DFT results

crystal & symmetry & system & theory & result \\
\hline
MgSn₂Sb₂ & R3̄m & - & OFR2 & DOS near EF (about ±0.2 eV) 0.262 states/eV per atom \\
La₂Ni₄Sb₂CN & C2/m & -1.5% uniaxial deformation along [010] & r²SCAN & DOS near EF (about ±0.2 eV) 0.678 states/eV per atom; E(ε) − E(0) 1.516 meV per atom; uniaxial stress (+ tensile, − compressive) -1.777 GPa \\